DFT results

RPBE run on phosphorus diffusing through bulk rhodium (remark: the same calculation in r2SCAN missed its lab check) finished: energy penalty for substitutional occupancy by P relative to its most stable state there = 0.00 eV, substitutional phosphorus–rhodium vacancy pair energy relative to the most stable phosphorus state there = 1.25 eV, ΔE_int for P (interstitial or interstitialcy, relative to the most stable P state there) = 0.80 eV